First-principles data

Crystal  Symmetry  Functional  Calculated smallest direct gap [eV]
HfP2Se7  P1  r²SCAN+rVV10  1.46
CuNO6W  P-1  r²SCAN+rVV10  0.87